Calculated properties

Si(CH$_3$)$_2$(N(C(CH$_3$)(NCH$_3$))(CH$_3$))–Ni(111) adsorption system | RPBE//rev-vdW-DF2 (remark: the same calculation in rev-vdW-DF2 missed its lab check) | formation energy referenced to gas-phase CH$_4$, NH$_3$, SiH$_4$ and H$_2$: 5.82 eV
methylated a-SiO$_2$ slab modeling SiOCH, bearing 2.8 Si-CH$_3$ groups and 1.4 OH groups per nm², reaction O-H* + MoO2Br2 → O-MoOBr2(OH)*, 1.45 nm² of surface per supercell | HSE06-D3(BJ)//r²SCAN+rVV10 (remark: r2SCAN+rVV10 missed its lab check on barriers; one patch of a glass that a learned potential made; the slab may have a lower form) | activation barrier relative to the adsorbed state: 1.25 eV | transition-state level, with the zero of energy at the separated reactants: 0.30 eV
am-InGaZnO$_4$, Zn atom (bonded to 4 O; 3.63 Å from the defect) at an O vacancy holding one H (charge -1; as H on metal; the missing O was bonded to 1 In, 1 Ga and 1 Zn; nearest metals Ga at 1.4 Å, In at 1.7 Å, Zn at 2.2 Å, Zn at 3.3 Å and In at 3.5 Å) | r²SCAN (remark: not checked against measurements; a learned potential made the glass; metals trap two of the electrons, and in HSE06 such forms are almost never as stable as charge +1; without the cell's charged background, about 0.2 eV higher per unit of positive charge; with the core hole its sign may differ) | initial-state Zn 1s core-level shift (CLS) from the mean Zn binding energy in the defect-free film: -0.24 eV | initial-state ΔBE(Zn 1s) vs. the same atom without the defect: 0.09 eV
bare Cu(111), Cl atom (in ClGa; bonded to Ga) of reacted GaCl3 (split into ClGa (on Cu) and 2 × Cl (on Cu)), coverage 1.14 per nm² | r²SCAN ΔSCF on r²SCAN+rVV10 geometries (remark: its lab check passed, but had no case like this; other products may be lower) | binding energy E$_b$ of the chlorine 2p3/2 level with respect to the Fermi energy after calibration to one experimental line: 198.49 eV
bare TiN(100) surface, surface Ti atom (bonded to 5 N, and to O of the adsorbate; 0.1 Å below the adsorbate-free surface's top heavy atom; one of 2 alike) beside intact adsorbed tBuCOOH, adsorbate coverage of 0.86 per nm² | RPBE ΔSCF on r²SCAN+rVV10 geometries (remark: its lab check passed, but had no case like this; its calibration, in a metal, may not carry over; at best metastable, as a reacted form is lower) | binding energy E$_b$ of the titanium 2p3/2 level with respect to the Fermi energy after calibration to one experimental line: 454.82 eV
bare Ru(0001) surface, inhibitor layer of thiophene (bound by thiophene → C4H4S*), 1.57 nm² of surface per supercell | r²SCAN+rVV10 (remark: this method missed its lab check on layers' densities and losses; a denser layer of further products may form) | θ$_{sat}$, until sites run out or further molecules gain over 2.2 eV less than the first: 2.5 molecules per nm²
amorphous Al2O3 with 7.2 F per nm², reaction F* + HfCl4 → Cl* + HfFCl3, 1.11 nm² cell | r²SCAN+rVV10 (remark: one patch of a glass that a learned potential made; other bonds change too; the saddle may be that of another motion; the slab has a lower form) | d$_{TS}$(Hf–F) of the bond formed in the reaction: 1.93 Å | d$_{TS}$(Cl–Al) of the bond formed in the reaction: 2.15 Å | Hf–Cl separation at the saddle point for the bond that breaks: 2.86 Å | F–Al separation at the saddle point for the bond that breaks: 2.90 Å | TS imaginary frequency (lower bound): 14 cm^-1
amorphous HfO2 with 6.7 OH per nm², I atom (bonded to Hf of the surface; accepting an H bond from O) of reacted HI (split into I (on Hf) and H (on O)), coverage 0.84 per nm² | HSE06 ΔSCF on r²SCAN+rVV10 geometries (remark: its lab check passed, but had no case like this; one small patch, and a learned potential made the glass; other products may be lower) | BE(I 3d5/2) relative to E$_{vac}$ of the surface prior to adsorption (single-line experimental calibration): 622.90 eV